Computed values

Calculations on orthorhombic ZrVN₂ (space group Pmmn) with PET-OMat-S (machine-learned potential) yield a softest optical mode frequency at q = 0 (negative if unstable) of -70.97 cm^-1.